Computed values

## monoclinic hafnium oxide (P2₁/c), Sr–vacancy defect pair (SrHf–VO), charge state -2, at the O site coordinated by 3 Hf at 2.04–2.14 Å
r²SCAN results
remark: such values missed their lab check, which had only other elements; the frozen core may make Hf's shifts 10 to 20% too large
initial-state Hf 4f core-level shift ΔEB with respect to the perfect crystal for the atom at 2.6 Å from the defect centre: -0.90 eV
initial-state Hf 4f core-level shift ΔEB with respect to the perfect crystal for the atom at 2.8 Å from the defect centre: -0.62 eV
initial-state Hf 4f core-level shift ΔEB with respect to the perfect crystal for the atom at 3.8 Å from the defect centre: -0.42 eV